With PET-OMat-S (machine-learned potential), we obtain for a gallium substitutional on germanium (GaGe) in GeSi3 [Pmc21, #26] (site fraction 1/8) a substitution energy of 0.32 eV.

Calculations on a nanosheet of TiSSe [P-3m1, #164] (layer count 2) with LDA (remark: doubtful: it includes the strain energy of another functional's geometry) yield a cleavage energy of 0.28 J/m².

Calculations on a neutral vacant carbon site (VC) (next to 1 Nb, 1 Ta and 4 Ti) in NbTaTiC3 [I4mm, #107] (supercell size: 30 atoms, reference: pure elements) with LDA yield a formation energy of 0.64 eV.

As measured, bulk GaN (P63mc) has a band gap of 3.39 eV (300 K). With r2SCAN, we obtain for the (10-10) surface of wurtzite GaN [P63mc] (13.9 Å film) a computed smallest direct gap of 1.978 eV.

Calculations on the (100) surface of HfZrSi2 [Pmn21] (5.6 Å film) with PBEsol yield a computed band gap of 0.00 eV.

With HSE06+D3(BJ), we obtain for the (0001) surface of Li3Bi [P63/mmc] (17.0 Å film) an electron affinity of 2.22 eV.

Experimentally, the (111) surface of SrF2 (Fm-3m) has a surface energy of 0.356 J/m² (single crystal, (111) face, cleavage). With r2SCAN, we obtain for the (111) surface plane of cubic SrF2 (6.6 Å thick layer) a surface energy of 0.44 J/m².

Calculations on vacancy-ordered double perovskite SnCs2Cl6 [Fm-3m, #225] with PET-OMAD-S (machine-learned potential) yield a formation energy of -1.59 eV per atom.

Calculations on BaCu2As2 [I4/mmm] with PBE (remark: doubtful: it includes the strain energy of another functional's geometry) yield a formation energy of -0.50 eV per atom.

Calculations on Y2Sc2InN5 [C2/m] with PBEsol yield a transverse speed of sound in a polycrystal of 4.496 km/s and an elastic Debye temperature of 635.4 K.

With PBE, we obtain for the (11-20) surface plane of FeCo [P-6m2, #187] (6.1 Å thick layer) (remark: doubtful) a largest spin moment on one atom of 2.864 μB.

In experiments on GeTe (R3m), the electron affinity is 4.2 eV (2e+20 carriers per cm³, from Al-Al2O3-GeTe junction, tunnelling). Calculations on the (11-20) surface plane of rhombohedral GeTe (6.2 Å thick layer) with HSE06@PBE yield an electron affinity of 4.16 eV.

Calculations on the (110) surface plane of BC2N [P2221, #17] (10.2 Å thick layer) with HSE06@PBE yield an ionization potential of 5.99 eV.

With PBEsol, we obtain for the (11-20) surface plane of Bi2ZrSr [R-3m, #166] (4.3 Å thick layer) a mean distance to the nearest neighbour of 2.994 Å, a distance between the film's outermost nuclei of 2.660 Å and a shortest distance between two atoms of 2.878 Å.

Calculations on TaNbW2Si8 [P-1] with r2SCAN yield a density of states within about 0.4 eV of the Fermi level of 0.234 states/eV per atom, a shear modulus (Hill average) of 176.1 GPa, a Young's modulus (Hill average) of 411.9 GPa, an energy of mixing from TaWSi4 and NbWSi4 in the C2/m structure of -0.202 meV/atom, a Poisson's ratio (Hill average) of 0.170 and a longitudinal speed of sound in a polycrystal of 7.182 km/s.

Calculations on Sn2S3Se [C2/m, #12] with LDA (remark: doubtful) yield a mean electron effective mass of 0.44 electron masses.